With r²SCAN, we obtain for an O atom (bonded to 1 In, 1 Ga and 1 Zn; 2.83 Å from the defect) at interstitial H (charge -1; as a hydroxyl; nearest metals Zn at 2.6 Å, In at 2.7 Å, In at 2.7 Å, Ga at 3.0 Å and Ga at 3.3 Å) in amorphous InGaZnO4 of low density (5.24 g/cm³) (remark: such values missed their lab check; a learned potential made the glass; metals trap two of the electrons, and in HSE06 such forms are almost never as stable as charge +1; includes a lasting rearrangement of the glass) a quadrupole coupling C_Q of ¹⁷O of 5.74 MHz and a field-gradient asymmetry η of 0.10.